rev-vdW-DF2//r2SCAN+rVV10 predicts that the reaction O-V(NMe2)3* → O-VH(NMe2)2* + MeN=CH2 (β-hydride elimination; following O-H* + V(NMe2)4 → O-V(NMe2)3* + HNMe2; the grafted V is bonded to one O of the surface) on alpha-cristobalite SiO2 (101) surface, single silanol coverage 4.9 /nm² (cell cross-section 1.63 nm² parallel to the surface) (remark: not checked against measurements; the reference surface isn't in its lowest form) has an activation barrier relative to the start of the reaction pathway of 2.15 eV, a ΔE‡_rev (adsorbed products) of 0.67 eV and an energetic span δE, max(Ej − Ei) with state j after state i, desorption included of 2.29 eV. HSE06-D3(BJ)//r2SCAN+rVV10 gives the etch step Cl2(g) → Cl (on a further Ge) + Cl (on a further Ge), with the surface's Ge-Ge and Ge-Ge parted, and Ge-F formed (the first reaction of Cl2 near the Ge-Ge back bond of (*Ge)GeF3; once the site has reacted with 2 F2) on Ge(111) with one F bonded to every outermost Ge atom (simulation cell with a 1.25 nm² cross-section parallel to the surface) (remark: r2SCAN+rVV10 missed its lab check on barriers; an adsorbed atom starts beneath the surface; another bond may react more easily) a forward activation barrier starting from the adsorbed reactant of 1.26 eV, a transition-state energy vs. reactants at infinite separation of 1.10 eV and an Ea,overall (largest rise from any state to a later one) of 1.26 eV.